{"compound": "mitrofanovite Pt3Te4", "space_group": "R-3m", "method": "r2SCAN+rVV10", "Pt 5d partial density of states at the Fermi level per eV per Pt atom": 0.17, "Te 5s partial density of states at the Fermi level per eV per Te atom": 0.014, "Te 5p partial density of states at the Fermi level per eV per Te atom": 0.32}
{"compound": "Pt3Al", "space_group": "I4/mcm", "method": "r²SCAN", "Pt 5d partial density of states at the Fermi level per eV per Pt atom": 0.56, "Al 3p partial density of states at the Fermi level per eV per Al atom": 0.072}
{"compound": "Sc5Rh6In", "space_group": "Cmmm, No. 65", "method": "r²SCAN", "Sc 3d partial density of states at the Fermi level per eV per Sc atom": 0.19, "Rh 4d partial density of states at the Fermi level per eV per Rh atom": 0.15, "In 5s partial density of states at the Fermi level per eV per In atom": 0.025, "In 5p partial density of states at the Fermi level per eV per In atom": 0.25}
{"compound": "CaGa2Bi", "space_group": "P4/mmm, No. 123", "method": "r²SCAN", "Ca 3d partial density of states at the Fermi level per eV per Ca atom": 0.28, "Ga 4s partial density of states at the Fermi level per eV per Ga atom": 0.13, "Ga 4p partial density of states at the Fermi level per eV per Ga atom": 0.37, "Bi 6s partial density of states at the Fermi level per eV per Bi atom": 0.036, "Bi 6p partial density of states at the Fermi level per eV per Bi atom": 0.33}